First-principles data

We ran r²SCAN + SOC on holes in LaPdSbO6 (space group P312) and found that its Seebeck coefficient at 600 K (doping 1e+18 per cm³) is 825 μV/K, its Seebeck coefficient at 600 K (doping 1e+19 per cm³) is 626 μV/K, its Seebeck coefficient at 600 K (doping 1e+20 per cm³) is 428 μV/K and its Seebeck coefficient at 600 K (doping 1e+21 per cm³) is 231 μV/K. We ran r²SCAN + SOC on electrons in Cu2InAlTe4 (space group I-4) (remark: The undoped crystal's own electrons and holes change the coefficient by 10 μV/K or more up to 10¹⁸ per cm³ at 900 K, and the second set's often at heavier doping and lower temperature too. Those values hang on the gap, and on giving electrons and holes the same relaxation time. r2SCAN usually makes a gap too narrow. HSE06 gives these bands a gap of 1.34 eV) and found that its Seebeck coefficient at 600 K (doping 1e+18 per cm³) is -507 μV/K, its Seebeck coefficient at 600 K (doping 1e+19 per cm³) is -315 μV/K, its Seebeck coefficient at 600 K (doping 1e+20 per cm³) is -156 μV/K and its Seebeck coefficient at 600 K (doping 1e+21 per cm³) is -63 μV/K. When holes in CsLaZnTe3 (space group Cmcm) is calculated with r²SCAN + SOC, the Seebeck coefficient at 600 K (doping 1e+18 per cm³) is 604 μV/K, the Seebeck coefficient at 600 K (doping 1e+19 per cm³) is 407 μV/K, the Seebeck coefficient at 600 K (doping 1e+20 per cm³) is 221 μV/K and the Seebeck coefficient at 600 K (doping 1e+21 per cm³) is 76 μV/K. When holes in ZnIn2Se4 (space group I-4) is calculated with HSE06 + SOC, the Seebeck coefficient at 600 K (doping 1e+18 per cm³) is 615 μV/K, the Seebeck coefficient at 600 K (doping 1e+19 per cm³) is 419 μV/K, the Seebeck coefficient at 600 K (doping 1e+20 per cm³) is 234 μV/K and the Seebeck coefficient at 600 K (doping 1e+21 per cm³) is 96 μV/K. When holes in half-Heusler HoNiSb is calculated with HSE06, the Seebeck coefficient at 600 K (doping 1e+18 per cm³) is 236 μV/K, the Seebeck coefficient at 600 K (doping 1e+19 per cm³) is 325 μV/K, the Seebeck coefficient at 600 K (doping 1e+20 per cm³) is 156 μV/K and the Seebeck coefficient at 600 K (doping 1e+21 per cm³) is 46 μV/K. When holes in Hg4TeSeS2 (space group I-42m) is calculated with r²SCAN + SOC (remark: The undoped crystal's own electrons and holes change the coefficient by 10 μV/K or more up to 10¹⁹ per cm³ at 300 K, up to 10²⁰ at 600 K and up to 10²⁰ at 900 K, and the second set's often at heavier doping and lower temperature too. Those values, of which some even have their sign reversed, hang on the gap, and on giving electrons and holes the same relaxation time. r2SCAN usually makes a gap too narrow), the Seebeck coefficient at 600 K (doping 1e+18 per cm³) is -44 μV/K, the Seebeck coefficient at 600 K (doping 1e+19 per cm³) is 8 μV/K, the Seebeck coefficient at 600 K (doping 1e+20 per cm³) is 182 μV/K and the Seebeck coefficient at 600 K (doping 1e+21 per cm³) is 93 μV/K. When holes in ScF3 (space group R-3c) is calculated with r²SCAN + SOC (remark: The holes are so heavy that they may hop rather than move in bands, which the calculation assumes), the Seebeck coefficient at 600 K (doping 1e+18 per cm³) is 888 μV/K, the Seebeck coefficient at 600 K (doping 1e+19 per cm³) is 690 μV/K, the Seebeck coefficient at 600 K (doping 1e+20 per cm³) is 491 μV/K and the Seebeck coefficient at 600 K (doping 1e+21 per cm³) is 292 μV/K. When electrons in KOH (space group P21/c) is calculated with HSE06 + SOC, the Seebeck coefficient at 600 K (doping 1e+18 per cm³) is -484 μV/K, the Seebeck coefficient at 600 K (doping 1e+19 per cm³) is -288 μV/K and the Seebeck coefficient at 600 K (doping 1e+20 per cm³) is -116 μV/K. We ran HSE06 + SOC on holes in SrZn(CN2)2 (space group Cmcm) and found that its Seebeck coefficient at 600 K (doping 1e+18 per cm³) is 686 μV/K, its Seebeck coefficient at 600 K (doping 1e+19 per cm³) is 488 μV/K, its Seebeck coefficient at 600 K (doping 1e+20 per cm³) is 293 μV/K and its Seebeck coefficient at 600 K (doping 1e+21 per cm³) is 122 μV/K. We ran r²SCAN + SOC on electrons in Y2SnTe4 (space group C2/m) (remark: The undoped crystal's own electrons and holes change the coefficient by 10 μV/K or more up to 10¹⁸ per cm³ at 600 K and up to 10¹⁹ at 900 K, and the second set's often at heavier doping and lower temperature too. Those values hang on the gap, and on giving electrons and holes the same relaxation time. r2SCAN usually makes a gap too narrow. HSE06 gives these bands a gap of 0.77 eV) and found that its Seebeck coefficient at 600 K (doping 1e+18 per cm³) is -544 μV/K, its Seebeck coefficient at 600 K (doping 1e+19 per cm³) is -400 μV/K, its Seebeck coefficient at 600 K (doping 1e+20 per cm³) is -213 μV/K and its Seebeck coefficient at 600 K (doping 1e+21 per cm³) is -61 μV/K. We ran r²SCAN + SOC on holes in NaC3H2O3N3·H2O (space group P-1) (remark: The holes are so heavy that they may hop rather than move in bands, which the calculation assumes) and found that its Seebeck coefficient at 600 K (doping 1e+18 per cm³) is 837 μV/K, its Seebeck coefficient at 600 K (doping 1e+19 per cm³) is 639 μV/K, its Seebeck coefficient at 600 K (doping 1e+20 per cm³) is 441 μV/K and its Seebeck coefficient at 600 K (doping 1e+21 per cm³) is 242 μV/K. We ran HSE06 + SOC on holes in HfZr3O8 (space group P-1) and found that its Seebeck coefficient at 600 K (doping 1e+18 per cm³) is 743 μV/K, its Seebeck coefficient at 600 K (doping 1e+19 per cm³) is 545 μV/K, its Seebeck coefficient at 600 K (doping 1e+20 per cm³) is 346 μV/K and its Seebeck coefficient at 600 K (doping 1e+21 per cm³) is 148 μV/K.